DFT results

compound & symmetry & case & functional & volume [Å³ per atom] \\
\hline
AsSeCl & C2/m & at 1 GPa & PET-MAD-S 1.6+D3(BJ) (machine-learned potential) & 23.6 \\
tetragonal Pb$_{2}$SSe & I4$_{1}$/amd & at 3 GPa & PBEsol & 25.8 \\
Ca4P2ClI & R-3m & - & r²SCANh+SOC & 27.6 \\
trigonal Al$_{2}$GaN$_{2}$As & P3m1 & - & MS-B86bl & 14.0 \\
La2In3Ge & Pmm2 & - & r2SCAN & 27.9 \\
orthorhombic potassium lithium zirconium telluride K$_{2}$Li$_{2}$ZrTe$_{4}$ & C222 & - & PBEsol & 33.1 \\
WPd4 & R-3m & - & optB88-vdW & 15.4 \\
tetragonal Ru-Pt compound Ru$_{2}$Pt & I4/mmm & - & SOGGA & 13.7 \\
tetragonal Ta-Re compound Ta$_{5}$Re & P4/mmm & - & MS-PBEl & 17.1 \\
orthorhombic Cs$_{2}$Pb$_{2}$I$_{2}$Cl$_{3}$Br & Amm2 & - & PET-OMat-S (machine-learned potential) & 41.6 \\
SrMgAu2Ga2 & P-3m1 & - & PBEsol & 21.0 \\
orthorhombic W-Mo-Ir-Ru compound WMoIrRu & Pmmm & - & r2SCAN & 14.7 \\